Within rev-vdW-DF2, the band of the bend of CH bonded to two C and Hf (the 7th highest in wavenumber of 7 such; 2 modes per cell) at the reacting site after the step O-H* + Hf(MeCp)2Me(OMe) → O-Hf(MeCp)Me(OMe)* + MeCpH on α-cristobalite SiO2(101) with 4.9 single silanols per nm² (1.6 nm² cell) (remark: such values missed their lab check in r2SCAN+rVV10; the product may have lower forms) is found to have an intensity-weighted band center in the harmonic approximation of 798 cm^-1.
The band of the bend of SiH bonded to three Si (2 modes per cell) at the reacting site before the step Si-H* + B2H6 → Si-B2H5* + H2 on (2×1)-reconstructed Si(100) surface with each dimer atom capped by a single H (cell area 1.2 nm²) was studied in rev-vdW-DF2, where its intensity-weighted band center in the harmonic approximation equals 592 cm^-1.